DFT results

According to DFT-PBEsol, TiMoS₄ (space group #187) (remark: doubtful) has a density of states within about 0.4 eV of the Fermi level of 0.215 states/eV per atom. According to rSCAN, the ZrO₂ (100) surface (space group #29) (thickness t = 5.3 Å) (remark: doubtful: a label or description may not fit the structure that was computed) has an electron affinity of 3.52 eV. Experiment gives ZrO2 (phase not stated) an electron affinity of 2.5 eV. According to optB88-vdW, V_{Sb}× (next to 1 Al and 3 Ga) in ordered Ga₀.₅Al₀.₅Sb (space group #160) (28-site supercell, all Δμ = 0 relative to the elemental phases) (remark: doubtful: it includes the strain energy of another functional's geometry) has a formation energy of 2.28 eV. At the r²SCAN+SOC level, Mo₆C₅ (space group #12) shows a density of states within about 0.4 eV of the Fermi level of 0.557 states/eV per atom. At the DFT-r2SCAN level, the Ti₂NiSn (100) surface (space group #40) (thickness t = 9.1 Å) shows a work function of 4.21 eV. At the SevenNet-0 (machine-learned potential) level, Ga3BP4 (space group P-43m) shows a formation energy of -0.31 eV per atom. According to PET-OMat-S (machine-learned potential), CdPb (space group #187) has a volume of 28.3 Å³ per atom. At the PET-OMat-S (machine-learned potential) level, GaAl4As5 (space group Imm2) shows a shear modulus (Hill average) of 39.80 GPa, a Young's modulus (Hill average) of 99.22 GPa, a Poisson's ratio (Hill average) of 0.246, a Vickers hardness (empirical estimate) of 6.010 GPa, a longitudinal speed of sound in a polycrystal of 5.517 km/s and a transverse speed of sound in a polycrystal of 3.200 km/s. According to DFT-PBE, the (110) surface of rock-salt PbTe (space group Fm-3m) (9.3 Å film) has an electron affinity of 3.83 eV. When PbTe (cubic, Fm-3m) is measured, the electron affinity is 4.6 eV (298 K). According to DFT-PBEsol, V_{O}× (site 4 of 4) in YNbO₄ (space group #4) (24-atom supercell) has a mean outward shift of the defect site's first shell of neighbours of 0.022 Å and a largest shift of a host atom of 0.091 Å. According to rev-vdW-DF2, Hᵢ× in ordered MoS₀.₅Te₁.₅ (space group #156) (24-atom supercell) (remark: doubtful) has a net spin moment of the cell of 0.142 μB and a largest spin moment on one atom of 0.035 μB. At the SevenNet-0 (machine-learned potential) level, the alpha-Sn (111) surface (H-terminated 7.5 Å slab) shows a surface energy relative to the bulk and H2 molecules of 0.300 J/m². At the DFT-PBE level, GaAlNAs (space group #156) shows a density of states within about 0.2 eV of the Fermi level of 0.105 states/eV per atom. At the DFT-PBEsol level, the CrSi₂ (110) surface (space group #139) (thickness t = 13.1 Å) (remark: doubtful) shows a surface energy of 2.30 J/m². According to DFT-PBE, Mg4PBr5 (space group P-62m) has a volume of 29.1 Å³ per atom. According to DFT-PBEsol, the ordered Ta₀.₅Nb₀.₅As₀.₅P₀.₅ (010) surface (space group #44) (thickness t = 10.2 Å) has a density of states within about 0.2 eV of the Fermi level of 0.563 states/eV per atom. According to DFT-PBEsol, the (0001) surface of 4H-Cu (space group P63/mmc) (18.7 Å film) has a mean distance to the nearest neighbour of 2.514 Å, a distance between the film's outermost nuclei of 16.45 Å and a shortest distance between two atoms of 2.509 Å. According to PBE+D3(BJ), SnGeSb4Se8 (space group Cm) has a formation energy of -0.29 eV per atom. According to DFT-PBEsol, HfSnSiGeO₈ (space group #119) has a formation energy of -2.47 eV per atom. According to r²SCAN+D3(BJ)-ATM, YSc₂F₉ (space group #164) (remark: doubtful) has an electron effective mass of 2.20 electron masses. According to DFT-PBEsol, V_{Cd}× in CaCd₂Sb₂ (space group #164) (30-site supercell, all Δμ = 0 relative to the elemental phases) has a formation energy of 1.12 eV. According to DFT-PBE, B1 InN (remark: doubtful: so small a gap may close between the k-points) has a calculated band gap of 0.04 eV. Experimentally, InN (P63mc) has a band gap of 0.68 eV (300 K, direct). At the DFT-PBEsol level, normal spinel Mg2SnO4 (space group Fd-3m) shows a volume of 11.3 Å³ per atom. At the HSE06@PBE level, the (010) surface of Mg3ZnCd2Te6 (space group Cm) (20.4 Å film) shows a calculated band gap of 2.35 eV.